Zr₆VGa₂ (P6̄2m); GGA-PBEsol; volume per atom 20 Å³/atom
RhPtCu₂ (P4/mmm), neutral Rh vacancy (VRh), 32-atom supercell; HSE06 hybrid DFT; electronic density of states near the Fermi level (within about 0.4 eV) 0.824 states/eV per atom
wurtzite-stannite MgCu₂SiS₄, Te substitutional on Mg (TeMg), substitution level 1/4; HSE06 hybrid DFT; a 7.826 angstrom; b lattice parameter 6.380 angstrom; c-axis lattice parameter 6.234 angstrom; mean distance between the dopant and its 4 nearest neighbours 2.761 angstrom; relative change in mean atomic volume 2.536 %
Ga2AsSb (Pmn21); r2SCAN meta-GGA; a 4.174 angstrom; b lattice parameter 8.354 angstrom; c-axis lattice parameter 5.887 angstrom
CoCu₂Al₄ (C2/m), Ni substitutional on Cu (NiCu), substitution level 1/10; GGA-PBEsol; electronic density of states near the Fermi level (within about 0.4 eV) 0.557 states/eV per atom
In3Al3P2As4 (P3m1), Ge substituting for P (next to 4 Al), 1 in 6; BEEF-vdW (remark: doubtful: it includes the strain energy of another functional's geometry); substitutional energy 1.7 eV
tetragonal perovskite SrRuO₃ (I4/mcm), Zr substitutional on Ru (ZrRu), substitution level 1/8; r2SCAN meta-GGA; electronic density of states near the Fermi level (within about 0.4 eV) 0.244 states/eV per atom; spin polarisation of the electronic states near the Fermi level -85.79 %; total magnetic moment per cell 14 μB; largest single-site spin moment (m_max) 1.352 μB
Y₂Rh₅P₂ (P4/mmm), Te substitutional on P (TeP), substitution level 1/8; GGA-PBEsol; electronic density of states near the Fermi level (within about 0.4 eV) 0.479 states/eV per atom
Cd₃Zn₅S₅Se₃ (Cm), Br substitutional on Se (BrSe) (next to 2 Cd and 2 Zn), substitution level 1/6; r2SCAN+D3(BJ)-ATM; substitutional energy 1.4 eV
zinc-blende BeS (F-43m), Sn substituting for S, 1 in 16; PBEsol+SOC (remark: doubtful: the moment doesn't fit the electron count, so bands are partly filled on this k-mesh); total magnetic moment per cell 1.877 μB; largest single-site spin moment (m_max) 0.537 μB; largest absolute orbital contribution to an atom's magnetic moment 0.220 μB
MgAu₈Al₂ (P1̄), neutral Mg self-interstitial (Mgᵢ), 33-site supercell, all Δμ = 0 relative to the elemental phases; r2SCAN meta-GGA; formation enthalpy -0.4 eV
Cu2Al (P-3m1), (10-10) surface, 14.2 Å film; PET-MAD-S 1.6 (machine-learned potential) (remark: doubtful: the cells may differ in a second way, such as a distortion that only some of them made, so their differences needn't come from the stated change); surface energy γ 1.6 J m⁻²
Sr₂Au₃CuGa₄ (C222), neutral N interstitial (Nᵢ), 30-atom supercell; r2SCAN meta-GGA; electronic density of states near the Fermi level (within about 0.4 eV) 0.377 states/eV per atom
Mo₁₂IrNiAl₂ (Pmm2), neutral Al vacancy (VAl) (site 1 of 2), 32-atom supercell; r2SCAN meta-GGA (remark: doubtful: the average over energy may be far from the value at the Fermi level itself, and can even change the other way); electronic density of states near the Fermi level (within about 0.4 eV) 0.836 states/eV per atom
TaNb₃P₄ (Cm); r2SCAN+SOC (remark: doubtful: the average over energy may be far from the value at the Fermi level itself, and can even change the other way); electronic density of states near the Fermi level (within about 0.4 eV) 0.201 states/eV per atom
Ag5Al2 (I4/mmm), (110) surface, 8.7 Å film; DFT-LDA; electronic density of states near the Fermi level (within about 0.2 eV) 0.276 states/eV per atom
YScInAl (F4̄3m), neutral Al on the Y site (AlY), 32-site supercell, all Δμ = 0 relative to the elemental phases; r2SCAN meta-GGA; formation enthalpy 1.2 eV
BaSrCu₂Si₂, (112̄0) slab, around 8 Å in thickness; GGA-PBEsol; work function 3.2 eV
Zr₃Pt₄Sb₄ (I4̄2m), neutral Zr on the Sb site (ZrSb) (4-fold site), 33-site supercell, all Δμ = 0 relative to the elemental phases; MACE-MPA-0 (machine-learned potential); formation enthalpy 1.2 eV
CaZnSbH (R3̄m), (112̄0)-oriented surface, film 8.6 angstroms in thickness; HSE06 hybrid DFT; EA 2.8 eV
W₂S₃Te, vanadium substitutional on W (next to 5 S and 1 Te) in a sheet, substitution level 1/12; DFT-LDA (remark: doubtful: it includes the strain energy of another functional's geometry); substitutional energy 0.1 eV
Bi₂Sb₂Ga₂Te₉, free-standing 2D crystal; r2SCAN meta-GGA; a 4.264 angstrom; b lattice parameter 11.31 angstrom; geometric thickness (center to center of the outermost atoms) 7.962 angstrom
CsTmS2 (R-3m), (11-20) surface, 4.0 Å film; GGA-PBEsol; surface energy γ 0.4 J m⁻²
Zr₅Te₆ (P3̄m1), Y substitutional on Zr (YZr) (site 1 of 4), substitution level 1/15; HSE12s; electronic density of states near the Fermi level (within about 0.4 eV) 0.497 states/eV per atom